Simulation summary

crystal, space group, functional, result
Mg4Pd2InAl, P-6m2, DFT-r2SCAN, quadrupole coupling size (Al) 16.0 MHz; highest NQR line (Al) 4.80 MHz
LaPdPtIn, P-3m1, DFT-r2SCAN, quadrupole coupling size (Pd) 58.5 MHz; highest NQR line (Pd) 17.5 MHz
MgZr2Ir2, Immm, DFT-r2SCAN, quadrupole coupling size (Zr) 9.93 MHz; highest NQR line (Zr) 2.69 MHz
F6 Ni1 Zr1, R-3, r²SCAN+U, quadrupole coupling size (Zr) 2.74 MHz; highest NQR line (Zr) 0.823 MHz; field gradient Vzz (F) 7.45 ×10²¹ V/m²; field gradient's asymmetry (F) 0.13
Hf2 S6 Ti1, C2/m, r²SCAN+rVV10, quadrupole coupling size (Ti) 9.18 MHz; highest NQR line (Ti) 1.97 MHz
Ni2 Ti1 Zr2, Immm, DFT-r2SCAN, quadrupole coupling size (Ti) 23.7 MHz; highest NQR line (Ti) 5.01 MHz; field gradient Vzz (Ni) -2.16 ×10²¹ V/m²; field gradient's asymmetry (Ni) 0.23; quadrupole coupling size (Ni) 8.44 MHz; highest NQR line (Ni) 4.26 MHz
Ga2 La1 Pd2 Y1, P-3m1, DFT-r2SCAN, quadrupole coupling size (Ga) 58.2 MHz; highest NQR line (Ga) 29.1 MHz
Al1 H1 Se1, Pnnm, r²SCAN+rVV10, quadrupole coupling size (H) 0.072 MHz; highest NQR line (H) 0.055 MHz; field gradient Vzz (Se) -11.4 ×10²¹ V/m²; field gradient's asymmetry (Se) 0.12